Relaxed structures from a DFT study of B on Ga's site next to a vacancy of Ga in GaAs (F-43m)

They can include metastable forms, forms that only their symmetry keeps from distorting, and reference structures, such as a clean host or a free molecule. Many lattices were held, and may come from another functional. Learned potentials proposed many of the starting structures, and made any amorphous part.

A supercell with the defect (108 As, 1 B and 106 Ga atoms, charge -1, net moment 2 μB), relaxed in HSE06:
215
Lattice="0 0 -17.0037 17.0042 0 0 0 -17.0043 0" pbc="T T T"
Ga 2.764 -14.229 -16.995
Ga 0.001 -11.357 -17
Ga 2.833 -8.503 -17
Ga 5.616 -5.617 -16.994
Ga 8.503 -2.833 -17
Ga 14.227 -2.764 -16.997
Ga 11.356 0 -17
As 1.305 -15.728 -15.7
As 1.598 -4.087 -15.75
As 4.086 -1.598 -15.749
As 15.725 -1.307 -15.698
As 7.04 -15.635 -15.598
As 12.776 -15.573 -15.608
As 4.22 -12.784 -15.595
As 9.911 -12.768 -15.593
As 15.574 -12.776 -15.607
As 1.414 -9.922 -15.589
As 7.077 -9.927 -15.589
As 12.768 -9.911 -15.593
As 4.254 -7.088 -15.585
As 9.927 -7.077 -15.59
As 15.634 -7.041 -15.598
As 7.088 -4.254 -15.585
As 12.784 -4.22 -15.595
As 9.921 -1.414 -15.589
Ga 0.052 -2.777 -14.281
Ga 2.776 -0.05 -14.281
Ga 0.008 -14.228 -14.239
Ga 5.65 -14.192 -14.18
Ga 11.348 -14.183 -14.184
Ga 2.827 -11.349 -14.178
Ga 8.501 -11.346 -14.176
Ga 14.183 -11.348 -14.184
Ga 0.007 -8.492 -14.176
Ga 5.668 -8.508 -14.17
Ga 11.346 -8.501 -14.176
Ga 8.507 -5.668 -14.17
Ga 14.192 -5.65 -14.18
Ga 2.843 -5.609 -14.231
Ga 5.608 -2.843 -14.231
Ga 11.348 -2.827 -14.178
Ga 8.491 -0.007 -14.176
Ga 14.228 -0.006 -14.238
As 4.222 -15.641 -12.815
As 9.917 -15.592 -12.761
As 15.589 -15.588 -12.766
As 1.408 -12.784 -12.786
As 7.074 -12.765 -12.762
As 12.755 -12.755 -12.759
As 4.246 -9.925 -12.757
As 9.92 -9.92 -12.759
As 15.592 -9.917 -12.761
As 7.087 -7.087 -12.754
As 12.765 -7.074 -12.762
As 1.429 -7.045 -12.793
As 4.253 -4.253 -12.753
As 9.925 -4.246 -12.758
As 15.641 -4.222 -12.815
As 1.424 -1.423 -12.761
As 7.045 -1.429 -12.794
As 12.784 -1.408 -12.786
Ga 2.827 -14.204 -11.373
Ga 0.001 -11.353 -11.353
Ga 2.831 -8.484 -11.359
Ga 0.007 -5.651 -11.359
Ga 8.483 -2.831 -11.359
Ga 14.204 -2.827 -11.373
Ga 0.002 -0.003 -11.352
Ga 5.651 -0.007 -11.359
Ga 11.352 -0.001 -11.353
Ga 8.497 -14.177 -11.341
Ga 14.176 -14.176 -11.344
Ga 5.661 -11.346 -11.338
Ga 11.339 -11.339 -11.341
Ga 8.505 -8.504 -11.337
Ga 14.177 -8.498 -11.341
Ga 5.669 -5.669 -11.336
Ga 11.345 -5.661 -11.338
Ga 2.833 -2.833 -11.342
As 1.416 -15.594 -9.923
As 7.071 -15.596 -9.928
As 12.758 -15.591 -9.919
As 4.238 -12.772 -9.934
As 9.916 -12.756 -9.923
As 15.591 -12.758 -9.919
As 1.42 -9.919 -9.935
As 7.08 -9.922 -9.92
As 12.755 -9.916 -9.923
As 4.248 -7.084 -9.919
As 9.921 -7.08 -9.92
As 15.596 -7.072 -9.928
As 1.419 -4.249 -9.919
As 7.084 -4.249 -9.919
As 12.772 -4.238 -9.934
As 4.249 -1.419 -9.919
As 9.919 -1.42 -9.935
As 15.594 -1.416 -9.923
Ga 0.001 -14.18 -8.493
Ga 5.655 -14.179 -8.501
Ga 11.336 -14.172 -8.504
Ga 2.828 -11.347 -8.498
Ga 8.499 -11.339 -8.502
Ga 14.172 -11.336 -8.504
Ga 0.001 -8.501 -8.506
Ga 5.663 -8.503 -8.497
Ga 11.338 -8.5 -8.502
Ga 2.832 -5.664 -8.498
Ga 8.503 -5.663 -8.498
Ga 14.178 -5.656 -8.501
Ga 0.005 -2.83 -8.498
Ga 5.664 -2.832 -8.498
Ga 11.347 -2.828 -8.498
Ga 2.83 -0.005 -8.498
Ga 8.5 -0.001 -8.506
Ga 14.18 -0.002 -8.493
As 4.239 -15.591 -7.071
As 9.92 -15.591 -7.085
As 15.595 -15.595 -7.064
As 1.42 -12.772 -7.064
As 7.076 -12.756 -7.087
As 12.753 -12.753 -7.088
As 4.242 -9.912 -7.074
As 9.916 -9.916 -7.085
As 15.591 -9.92 -7.085
As 1.417 -7.079 -7.077
As 7.079 -7.079 -7.078
As 12.755 -7.076 -7.087
As 4.248 -4.248 -7.076
As 9.912 -4.242 -7.074
As 15.591 -4.239 -7.071
As 1.414 -1.414 -7.074
As 7.079 -1.417 -7.077
As 12.772 -1.42 -7.064
Ga 11.348 -16.999 -5.656
Ga 8.499 -14.172 -5.669
Ga 14.168 -14.168 -5.656
Ga 5.658 -11.34 -5.662
Ga 11.336 -11.336 -5.667
Ga 16.999 -11.349 -5.656
Ga 8.499 -8.5 -5.664
Ga 14.172 -8.499 -5.669
Ga 0.001 -5.655 -5.652
Ga 5.662 -5.662 -5.65
Ga 11.34 -5.658 -5.663
Ga 2.83 -2.829 -5.652
Ga 5.655 -0.001 -5.652
Ga 2.813 -14.211 -5.615
Ga 2.83 -8.483 -5.639
Ga 8.482 -2.831 -5.639
Ga 14.211 -2.813 -5.615
Ga 0.008 -0.008 -5.624
As 9.913 -12.751 -4.251
As 12.751 -9.913 -4.251
As 1.402 -15.625 -4.164
As 7.083 -15.589 -4.247
As 12.766 -15.592 -4.236
As 4.242 -12.76 -4.242
As 15.592 -12.767 -4.235
As 1.416 -9.923 -4.245
As 7.076 -9.915 -4.246
As 9.915 -7.076 -4.246
As 15.588 -7.083 -4.247
As 4.238 -7.045 -4.207
As 1.413 -4.229 -4.223
As 7.044 -4.239 -4.207
As 12.76 -4.243 -4.242
As 4.229 -1.413 -4.224
As 9.922 -1.416 -4.245
As 15.624 -1.402 -4.164
Ga 5.66 -14.177 -2.827
Ga 11.343 -14.166 -2.835
Ga 2.817 -11.354 -2.818
Ga 8.497 -11.335 -2.83
Ga 14.166 -11.343 -2.836
Ga 5.659 -8.494 -2.825
Ga 11.335 -8.498 -2.83
Ga 17.002 -8.505 -2.828
Ga 8.494 -5.659 -2.825
Ga 14.177 -5.661 -2.828
Ga 2.823 -5.604 -2.767
Ga 5.604 -2.824 -2.767
Ga 11.354 -2.817 -2.819
Ga 8.505 0.002 -2.828
Ga 14.248 -16.902 -2.749
Ga 16.902 -14.249 -2.749
Ga 0.071 -2.798 -2.711
Ga 2.798 -0.072 -2.711
As 4.243 -15.588 -1.408
As 9.924 -15.59 -1.414
As 1.392 -12.779 -1.425
As 7.081 -12.76 -1.414
As 12.757 -12.757 -1.413
As 4.243 -9.925 -1.416
As 9.908 -9.908 -1.411
As 15.59 -9.924 -1.414
As 1.417 -7.085 -1.414
As 12.759 -7.08 -1.414
As 7.049 -7.049 -1.408
As 9.924 -4.244 -1.416
As 15.588 -4.243 -1.408
As 7.084 -1.418 -1.414
As 12.778 -1.391 -1.426
As 4.1 -4.1 -1.251
As 15.761 -15.762 -1.217
As 1.586 -1.587 -1.137
Ga 14.236 -14.236 -0.097
Ga 8.48 -14.201 0.001
Ga 5.648 -11.355 -0.001
Ga 11.339 -11.339 -0.004
Ga 8.481 -8.482 -0.001
Ga 14.2 -8.481 0.001
Ga 0.069 -5.596 -0.007
Ga 11.355 -5.648 -0.001
B 2.856 -2.858 -0.003
Ga 5.595 -0.07 -0.007
